* CdLi3 [Fm-3m]: MACE-MPA-0 (machine-learned potential) lowest optical phonon at the zone centre (negative if imaginary) 158.4 cm⁻¹
* LaAg3Si2 [P6/mmm]: PET-OMAD-S (machine-learned potential) lowest optical phonon at the zone centre (negative if imaginary) 51.05 cm⁻¹
* FeNi3B3 [Cc]: SevenNet-l3i5 (machine-learned potential) formation energy -0.3 eV per atom
* Pd6PtEu3B2 [R-3m]: PBE+U volume 18 Å³ per atom
* Chevrel-phase Mo6NaSe8, (0001) plane strained biaxially by +2.4%, remaining dimensions unchanged: GGA-PBEsol density of states within about 0.4 eV of the Fermi level 0.548 states/eV per atom, energy relative to the unstrained cell 6.514 meV/atom, mean in-plane stress, positive in tension 2.119 GPa
* Cu5Ni2 [R-3m]: MEAM (force field) volume 12 Å³ per atom
* zircon-type ScPO4: GGA-PBEsol (remark: doubtful) electron effective mass 2.41 electron masses
* BiRbCs2F6 [Fm-3m]: GGA-PBE hole mass (harmonic mean over directions) 1.303 m_e
* ordered GaP0.75As0.25 [Amm2], +0.75% uniaxial deformation along [100]: GFN1-xTB (tight binding) volume 23 Å³ per atom
* Co4YLu [F-43m]: PET-OMat-S (machine-learned potential) (remark: without LO-TO splitting) highest zone-center phonon 248 cm⁻¹
* Cd3ZnS2Se2 [Pm], +1.5% uniaxial strain along [010]: Stillinger-Weber (force field) volume 25 Å³ per atom
* PdFe2Ru [P4/mmm]: GGA-PBEsol (remark: not the ground state) volume 13 Å³ per atom
* AlBNSb [Pmm2]: PBE+D3(BJ) density of states within about 0.2 eV of the Fermi level 0.244 states/eV per atom
* CuNiTi [I4mm], +2% uniaxial deformation along [110]: EAM (force field) (remark: doubtful: it relaxed to a cell whose proportions differ from the given one's by over 8%) volume 14 Å³ per atom
* CuAuHf4 [C2/m], (001)-plane biaxial strain: -2%: PBEsol+SOC density of states within about 0.2 eV of the Fermi level 0.502 states/eV per atom
* TaLaBa2O6 [R-3], (0001)-plane biaxial strain: +3%: GGA-PBE volume 17 Å³ per atom
* Mo3NbS4Se4 [Pm]: PBE+D3(BJ) volume 19 Å³ per atom
* beta-tin Si: SCC-DFTB (tight binding) bulk modulus 147 GPa; vs measured: Si (diamond, Fd-3m): bulk modulus = 99 GPa
* AlScGa2O6 [P4/mmm]: SevenNet-0 (machine-learned potential) volume 12 Å³ per atom
* Zn3Be3S4Se2 [Cm], +1% strain along [001], no Poisson relaxation: HSE06@PBE calculated smallest direct gap 3.875 eV
* SnGe [I-4m2], at 4 GPa: GGA-PBE volume 22 Å³ per atom
* SrGaGeH [P3m1]: PET-OMat-S (machine-learned potential) lowest optical phonon at the zone centre (negative if imaginary) 114.6 cm⁻¹
* AlPtCuTi [P4mm]: GGA-PBEsol density 9.949 g/cm³, mean distance to the nearest neighbour 2.582 Å, lattice constant a 2.847 Å, lattice constant c 6.868 Å, mean distance from the Cu site to its 14 nearest neighbours 2.786 Å
* Ag4In7Sb [R3m]: GGA-PBE formation energy 0.0 eV per atom